DFT results

orthorhombic ScVAl2 (space group Pmmm, orthorhombic) | DFT (PBEsol) | cell parameter a 2.821 Å | b-axis length 3.913 Å | c 5.851 Å | density 3.853 g/cc | mean NN distance 2.691 Å | minimum distance between any two atoms 2.602 Å
trigonal W3MoSSe7 (space group P3m1, trigonal), Br_{Se} (site 7 of 7), 1 in 28 | PBE+D3(BJ) | cell parameter a 3.261 Å | c 25.42 Å | average nearest-neighbor distance at the 3-coordinate dopant site 2.617 Å | relative variation of the volume per atom -0.032 %
Ti8C5 (space group R-3m), O substituting for C (site 2 of 3), 1 in 10 | r2SCAN meta-GGA | cell parameter a 6.100 Å | c 14.86 Å | average nearest-neighbor distance at the 6-coordinate dopant site 2.175 Å | relative variation of the volume per atom -0.626 %
orthorhombic Sr3CaHF7 (space group Amm2, orthorhombic) | DFT (PBEsol) | cell parameter a 4.029 Å | b-axis length 8.024 Å | c 11.38 Å